gaseous MgCp(OH2), name: aqua(cyclopentadienyl)magnesium | ωB97M-V//ωB97X-D3(BJ) (remark: not checked against measurements) | adiabatic electron affinity (the anion is in loosely held pieces): 1.07 eV
gaseous TaCl5(NCMe), name: (acetonitrile)pentachlorotantalum | PBE0-D3(BJ)//ωB97X-D3(BJ) (remark: not checked against measurements; the ion may have a lower form) | adiabatic electron affinity: 2.07 eV